With vdW-DF-cx, we obtain for a substitutional Rb impurity at the Ba site in IrNbBa2O6 in Fm-3m, No. 225 (1 out of 6) (remark: doubtful: it includes the strain energy of another functional's geometry) a substitution energy E_sub of 3.10 eV.
Calculations on Ta6Ti3ZrSi8 in P1, No. 1 with DFT-r2SCAN yield a DOS within ~0.4 eV of E_F of 0.385 states/eV per atom and an alloy formation enthalpy from the P21/c parent compounds Ti2Ta3Si4 and Zr2Ta3Si4 of 2.847 meV/atom.
Calculations on a substitutional O impurity at the F site (site 2 of 2) in VLiF6 in C2/m, No. 12 (4.17% O-doped) with DFT-HSE06 (remark: doubtful) yield a theoretical largest E_g near the Fermi energy of 3.199 eV.
With DFT-PBEsol, we obtain for a substitutional P impurity at the S site in MoCS in Cmc21, No. 36 (1 out of 12) a cell parameter a of 3.016 Å, a b lattice parameter of 10.10 Å, a c of 4.538 Å, an average distance from the impurity site to its closest neighbour of 1.740 Å and a volume change per atom of -0.013 %.
With DFT (LDA), we obtain for the (1 0 0) surface of TiSiSb in P4/nmm, No. 129 (film thickness 10.8 Å) (remark: doubtful: it includes the strain energy of another functional's geometry) an E_surf of 1.72 J/m².
With DFT (LDA), we obtain for the (10-10) surface of ScNiAl in P-62m (17.7 Å film) an electron work function of 3.16 eV.
Calculations on V3TiN in P4/mmm, No. 123 with WC (remark: doubtful: it includes the strain energy of another functional's geometry) yield an alloy formation enthalpy from the Pm-3m parent compounds Ti4N and V4N of -2.370 meV/atom.
With HSEsol, we obtain for the (1 1 0) surface of Pb4GeTe5 in I4, No. 79 (film thickness 7.1 Å) a theoretical band gap of 1.63 eV.
Calculations on a 2D form of TiGeTe6 in C2/m, No. 12 (2-layer stack) with rVV10 yield an electron affinity of 4.64 eV.
Calculations on a substitutional S impurity at the Bi site in BiAgMg in P4/nmm, No. 129 (1 out of 8) with DFT (LDA) yield a DOS within ~0.4 eV of E_F of 0.280 states/eV per atom.
With TM, we obtain for ScAuAgGa in F-43m a DOS within ~0.2 eV of E_F of 0.367 states/eV per atom and a mean Fermi speed of 6.412 10⁵ m/s.
With DFT-PBEsol, we obtain for Ga2Sr3GeSi in C2, No. 5 a DOS within ~0.4 eV of E_F of 0.330 states/eV per atom.
Calculations on the (110) surface of KO in Cmce (7.2 Å film) with HISS yield an ionization potential (IP) of 3.77 eV.
Calculations on the (1 1 0) surface of GaPdLa2 in P4/mmm, No. 123 (film thickness 12.9 Å) with PET-OMat-S (machine-learned potential) yield an E_surf of 0.69 J/m².
Calculations on Ga2Ni3MnV2 in Pn-3m, No. 224 with DFT-r2SCAN yield a density ρ of 8.316 g/cm^3, an average nearest-neighbor distance of 2.483 Å, a cell parameter a of 5.735 Å, an average nearest-neighbor distance around Mn (CN = 8) of 2.483 Å and an average nearest-neighbor distance around Ni (CN = 8) of 2.483 Å.
Calculations on a substitutional O impurity at the P site (site 1 of 2) in PtMgP in Pmc21, No. 26 (1 out of 8) with DFT-PBEsol yield a DOS within ~0.4 eV of E_F of 0.284 states/eV per atom.